BiAsTe3 (P2_1/m)
functional: hybrid DFT (HSE06)
calculated band gap E_g: 0.86 eV